Simulation summary

DFT-PBEsol run on Li2Lu2STe3 (C2) finished: elastic Debye temperature θD = 114.3 K
DFT-PBEsol run on HfTi2Os3Al6 (Imm2, #44) finished: elastic Debye temperature θD = 313.1 K
DFT-r2SCAN run on W10AgAu (C2/m) finished: elastic Debye temperature θD = 284.9 K
PET-OMat-S (machine-learned potential) run on Na2LiAgBe4Sb4 (C2/m, #12) finished: elastic Debye temperature θD = 203.7 K
DFT-PBEsol run on NbTiVSi6 (Fmm2, #42) finished: elastic Debye temperature θD = 658.0 K
DFT-PBEsol run on ZrZnGa (F-43m, #216) finished: elastic Debye temperature θD = 331.2 K
DFT-PBEsol run on Zr2Co2Cu (Immm) finished: elastic Debye temperature θD = 294.2 K
DFT-PBEsol run on Ca2InNi2 (Immm, #71) finished: elastic Debye temperature θD = 283.8 K
DFT-PBEsol run on RhCu2 (C2/m) finished: elastic Debye temperature θD = 350.1 K
DFT-PBEsol run on Ni2VPO7 (Cm, #8) finished: elastic Debye temperature θD = 553.3 K
DFT-PBEsol run on Ca4TeSI2 (P2/m) finished: elastic Debye temperature θD = 242.9 K
DFT-PBEsol run on RbKZnO2 (I4mm, #107) finished: elastic Debye temperature θD = 234.5 K